Computed values

the aqueous cleavage of the Si-Ge bond of SiH(GeH3)2-GeH3 (a cluster model of SiGe) by water (helped by H3PO4), 3 further explicit waters, etchant at 1 mol/L, direct path with no adduct by ωB97M-V/SMD//B3LYP-D4 (remark: this method missed its lab check; ωB97M-V's barriers for Ge and SiGe are far above those from measured etch rates) → ΔG‡ at 25 °C (maximum rise in G from the reactants or any prior minimum) 132.7 kJ mol⁻¹, log10 k (Eyring, per bond, k in s⁻¹, 25 °C, 1 M etchant) -10.4, log_10 of the per-bond second-order Eyring rate constant (M⁻¹ s⁻¹) at 25 °C in the dilute limit -10.4
hydroxylated (0001) surface of wurtzite ZnO with 5.6 bridging OH groups per nm², surface O atom (bonded to H and 2 Zn; donating an H bond to O; 0.2 Å above the adsorbate-free surface's top heavy atom) beside the adsorbed product of the step OH* + HCOOH → O2CH* + H2O, coverage 0.92 per nm² by r²SCAN ΔSCF on r²SCAN+rVV10 geometries (remark: the slab has an unscreened polarization field; the product may have lower forms) → O 1s XPS shift due to final-state effects, measured from the substrate's own peak 1.02 eV
amorphous In-Ga-Zn-O (In:Ga:Zn = 2:1:2), In atom (bonded to 5 O at 2.04 to 2.29 Å), defect-free, quenched sample 5 by LAK on r²SCAN geometries (remark: such values missed their lab check, which had only other elements; a learned potential made the glass) → C_Q (e²qQ/h) of ¹¹⁵In 188 MHz
a-Ga-Zn-O (cation ratio Ga:Zn = 1:1), H atom (of a hydroxyl; nearest O at 0.970 and 2.04 Å; its O has Zn at 1.96 Å (which has 5 O), Zn at 2.08 Å (4 O)) at interstitial H (charge -1; as a hydroxyl; nearest metals Ga at 2.5 Å, Zn at 2.6 Å, Zn at 2.8 Å, Zn at 2.8 Å and Ga at 3.1 Å) by LAK on r²SCAN geometries (remark: such values missed their lab check, which had only other elements; a learned potential made the glass; metals trap two of the electrons; includes a lasting rearrangement of the glass) → ²H quadrupolar coupling constant (C_Q) 0.278 MHz, η (EFG) 0.08
alpha-quartz SiO2 (space group P3221), Mg on Si's site next to Sn on Si's site, charge -1, spin 1/2, about C1 symmetry, nucleus: Si with 4 O at 1.60 to 1.63 Å, 3.37 Å from the atom with the most spin by PBEsol on HSE06 geometries (remark: HSE06, which gave the structure, may spread the hole too far) → ∫(ρ↑ − ρ↓) dV over the atom's Voronoi cell 0.005 electrons
hexagonal Al3Ir (space group P6_3/mmc, No. 194), (11-20) surface, Na3As-type structure, 17.1 Å slab, relaxed in the 1×1 cell, cut between atomic planes 2.13 Å apart, with Ir and Al outermost on both sides by r2SCAN meta-GGA → electron work function 4.6 eV
HfO2 (space group Pca21), Mg on Hf's site next to Ti on Hf's site, charge -1, spin 1/2, about C1 symmetry, nucleus: Hf with 7 O at 2.02 to 2.25 Å, 2.25 Å from the atom with the most spin by r²SCAN on HSE06 geometries (remark: this charge is never the stable one; the electron may be partly the host's own) → ∫(ρ↑ − ρ↓) dV over the atom's Voronoi cell -0.010 electrons
orthorhombic silicon carbodiimide nitride (space group Aea2, No. 41), Nb-on-Si substitution by G₀W₀@r²SCAN + r²SCAN relaxation energies (remark: less sure for a partly filled d or f shell; the host's gap may be too narrow; not converged with the cell's size; not checked against measurements) → (+/0) level relative to the valence band maximum 3.23 eV
Pd2Al3 (space group P-3m1), free-standing 0.84 nm thick (11-20) film, 4 atomic layers, 300 K, current along [1-100] by r2SCAN meta-GGA (remark: not checked against measurements) → width-normalised ballistic conductance for a chemical potential shift of -0.2 eV 6.75 G₀/nm, width-normalised ballistic conductance for a chemical potential shift of -0.1 eV 6.42 G₀/nm, width-normalised ballistic conductance for a chemical potential shift of +0.1 eV 7.18 G₀/nm, width-normalised ballistic conductance for a chemical potential shift of +0.2 eV 6.96 G₀/nm
amorphous ZrO2 film with TiN(001) top and bottom electrodes and 5.2 × 10¹⁴ cm⁻² of extra oxygen, Zr atom (bonded to 6 O at 2.08 to 2.25 Å and 1 N at 2.72 Å; 1.9 Å from the defect's centre; 2.7 Å into the amorphous ZrO2 from the electrode's outer plane) at an O vacancy (2.0 Å into the amorphous ZrO2 from the electrode's outer plane) in a stack by PBEsol ΔSCF on r²SCAN geometries (remark: atoms' shifts narrowly missed their lab check; one small model of the interface; includes a wider rearrangement of the stack; atoms move off their sites; the defect has rebonded away from its first site; a final state screened by an electron from the metal, up to 1 eV under the poorly screened one; the shift's zero is unsure by a few tenths of an eV) → ΔEB(Zr 3d) relative to the mean EB 3 to 5.5 Å from the metal in amorphous ZrO2 without the defect 0.17 eV, Zr 3d binding-energy shift excluding final-state screening, referenced to the average 3 to 5.5 Å from the metal in amorphous ZrO2 without the defect 0.43 eV, total minus initial-state Zr 3d binding-energy shift, both referenced to the average 3–5.5 Å from the metal in amorphous ZrO2 without the defect -0.26 eV
corundum (aluminum(III) oxide), Y-on-Al substitution adjacent to a Hf-on-Al substitution, in its lowest form at each charge by HSE06 hybrid DFT (remark: the supercell may bias an open shell's anisotropy; not checked against measurements) → dE_f/dε for biaxial strain in the (001) plane, tension positive, q = 0 -791 meV/%, formation energy change per unit tensile strain under [100] uniaxial stress, defect charge 0 -277 meV/%
hexagonal molybdenum monophosphide (space group P-6m2, No. 187), Be diffusion by exchange with a vacancy, on Mo's site, paired with a vacancy of Mo by PBEsol on r²SCAN geometries (remark: not checked against measurements; a structure wasn't relaxed in its final electronic state) → vacancy–solute binding energy, positive for attraction 0.23 eV
bare Re(0001) facet, reaction H2O → OH* + H* (dissociative adsorption), 1.05 nm² cell by r²SCAN+rVV10 (remark: this method missed its lab check on barriers) → Ea from the adsorbed state 0.78 eV, saddle-point energy relative to the separated reactants 0.07 eV, reverse activation barrier Ea(rev) 1.86 eV
amorphous In-Ga-Zn-O (In:Ga:Zn = 3:2:1), O atom (bonded to 4 In; 3.95 Å from the defect) at an O vacancy holding one H (charge -1; as H on metal; the missing O was bonded to 2 In, 1 Ga and 1 Zn; nearest metals Ga at 2.1 Å, In at 2.1 Å, Zn at 2.5 Å, In at 2.5 Å and In at 3.6 Å) by r2SCAN meta-GGA (remark: such values missed their lab check; a learned potential made the glass; metals trap two of the electrons, and in HSE06 such forms are almost never as stable as charge +1; includes a lasting rearrangement of the glass) → oxygen-17 quadrupolar coupling C_Q -2.22 MHz, η (EFG) 0.71
gas-phase dissociative ionization e⁻ + SnMe3(NCO) → SnMe2(NCO) + CH3⁺ + 2 e⁻ by CCSD(T)//ωB97X-D3(BJ) (remark: not checked against measurements) → reaction threshold energy from thermochemistry at 0 K 12.81 eV
transfer of one hydrogen atom from HCOOH* to the surface, leaving COOH*, on Ir(111) initially covered with 1.9 EtCp groups/nm², 1.61 nm² cell by RPBE//rev-vdW-DF2 (remark: not checked against measurements) → reaction energy relative to isolated adsorbed species, without coadsorbate interactions -0.75 eV
Pca2_1 ZrO2 (100) slab in vacuum (6 cation layers), polar axis c, 1×2 cell, bare, doped with 2 Sm for Zr and 1 O vacancy per 51 Å² cell, dopants in the second cation layer by r²SCAN+rVV10 (remark: not checked against measurements) → ⟨ECoN⟩ of Sm 6.15, average bond length around samarium 2.308 angstrom, mean Sm Bader charge 2.10 e, Sm–Sm NN distance 3.66 angstrom, separation of the closest Sm–V_O pair 1.94 angstrom, change in bond vectors far from the dopant atoms (mean) 0.03 angstrom
RP-type layered perovskite Ba4Ti3O10, (001) film at -2% biaxial strain, space group Fmm2, the ideal Ruddlesden-Popper cell's axes a ≤ b by r²SCAN+rVV10 (remark: not checked against measurements; functionals disagree on whether it's polar; the soft mode is very sensitive to the pseudopotentials; the cell is polar, so this may be a frozen ferroelectric's response) → ionic polarisation using formal charges 3.7 μC cm⁻²
elemental ruthenium (space group P6_3/mmc, No. 194), ordered substitutional alloy with Nb occupying 1/16 of the Ru sites, neutral Ru15Nb cell of symmetry P-6m2, in tension along [0001], other stresses relaxed by DFT (PBEsol) → true axial stress σt under 12.5% tensile strain 41.0 GPa, true axial stress σt under 15% tensile strain 39.6 GPa
(001)Ge/GeO2 structure, O atom (bonded to 2 Ge at 1.74 to 1.76 Å with an angle of 151°; 3.0 Å from the defect's centre; 1.3 Å into the amorphous GeO2 from the interface) at an O vacancy (charge 0; 0.1 Å into the amorphous GeO2 from the interface) in a stack by PBEsol ΔSCF on HSE06 geometries (remark: atoms' shifts narrowly missed their lab check; one small model of the interface) → O 1s CLS vs. mean BE inside defect-free a-GeO2 -0.69 eV, initial-state term of the O 1s XPS chemical shift, measured from the mean peak position within the amorphous GeO2 layer of the model without the defect -0.12 eV, O 1s final-state shift, referenced to the mean peak position in the interior of the pristine amorphous GeO2 -0.57 eV
hafnium zirconate (space group Pc, No. 7), native O interstitial adjacent to a Ta-on-Hf substitution, polar orthorhombic phase, Hf and Zr in alternate (001) planes, charge -1, atom: Ta with 8 O at 1.96 to 2.29 Å, part of the defect by HSE06 ΔSCF on r²SCAN geometries (remark: such values missed their lab check, which had only other elements; the frozen core may make Ta's shifts 10 to 20% too large) → Ta 4f core-level shift with respect to Ta_Hf in the +1 charge state -0.55 eV
CNH2 adsorbed on the Al-terminated NiAl(100) surface by r²SCAN+rVV10//rev-vdW-DF2 (remark: the same calculation in rev-vdW-DF2 missed its lab check) → formation energy referenced to gas-phase CH4, NH3 and H2 1.43 eV
fluorinated (111)-oriented slab of bixbyite In2O3 with 3.4 × 10¹⁴ fluorine atoms per cm², reaction In(CH3COO)* + F* + CH3COOH(g) → In(CH3COO)2* + HF(g) at a top In atom (originally bonded to 3 O and 3 F), 1.78 nm² cell by RPBE//r²SCAN+rVV10 (remark: not checked against measurements; a state may be metastable) → reaction energy for uptake of the ligand 0.60 eV
transition state of the gas-phase ligand exchange Ti(N(CH3)2)4 + BCl3 → Ti(N(CH3)2)3Cl + BCl2N(CH3)2, singlet path by ωB97X-D3(BJ) → absolute frequency of the imaginary mode 108 cm-1, sum of Hirshfeld charges on the atoms of the first reactant 0.21 e